First-principles data

Task: estimate the PBE result for the Mn_Cd^{0} defect in CdMnSe2 (C2/m) (32-site supercell).
Answer: total spin magnetic moment of the cell 5 μ_B and maximum site-projected spin moment 4.614 μ_B

Task: estimate the vdW-DF-C09 result for the (11-20) surface of HfZrN2 (P-6m2) (6.3 Å thick) (remark: doubtful: it includes the strain energy of another functional's geometry).
Answer: surface energy 3.2 J/m^2

Q: What does MS2 give for a (001) film of ZrC (about 9 Å thick, with Nb for the outermost Zr)?
A: The N(E) within ~0.2 eV of E_F is 0.196 states/eV per atom.

Task: estimate the EAM (force field) result for Fe2CoPd (P4/mmm).
Answer: incompressibility 156 GPa

Q: What does PBE give for a neutral Ti-on-Hf antisite in HfZrTiN3 (P3m1) (24-atom cell)?
A: The N(E) within ~0.4 eV of E_F is 0.378 states/eV per atom.

Task: estimate the PBEsol result for MnCoSn2O6 (R3) (remark: not the ground state).
Answer: magnetization M 0.8 Bohr magnetons per atom

Task: estimate the optB88-vdW result for a (110) film of TaTe4 (about 9 Å thick).
Answer: WF 4.1 eV

Q: What does PBE give for the (11-20) surface of silver subfluoride (Ag2F) (4.6 Å thick)?
A: The surface energy is 0.6 J/m^2.

Q: What does MACE-MPA-0 (machine-learned potential) give for the V_Li^{0} defect in trigonal lithium metaniobate (40-atom simulation cell, with respect to the elemental phases)?
A: The energy of formation is 4.5 eV.

Task: estimate the r²SCAN result for the Y_Hf defect in HfSiC2 (R3m) ((0001) biaxial strain ε_∥ = +2.25% (ordered-cell indexing), 1 of 7 sublattice sites).
Answer: calculated gap between the highest occupied and lowest unoccupied levels 0.715 eV

Task: estimate the PET-OMat-S (machine-learned potential) result for the V_Si^{0} defect in NbSiC2 (P63mc) (32-atom simulation cell, with respect to the elemental phases).
Answer: energy of formation 4.2 eV

Task: estimate the MACE-MPA-0 (machine-learned potential) result for Na3AgGe2S6 (P1).
Answer: atomic volume 25 Å^3/atom

Q: What does PBE+D3 give for the (111) surface of Cu2O (Pn-3m) (9.8 Å film)?
A: The calculated E_g is 0.6 eV.
When bulk Cu2O (Pn-3m) is measured, the band gap is 2.17 eV (300 K, direct).

Task: estimate the r2SCAN+D3(BJ)-ATM+SOC result for an isolated sheet of TaSnS2Se2 (Pm) (1-layer-thick film) (remark: doubtful).
Answer: WF 5.4 eV

Q: What does PBE0@PBE give for a sheet of Ge2SSe (Pmc21) (1 layer)?
A: The electron affinity χ is 2.8 eV.

Q: What does RPBE give for the (010) surface of hafnium zirconate (Pc) (5.3 Å thick)?
A: The ionization potential is 7.0 eV.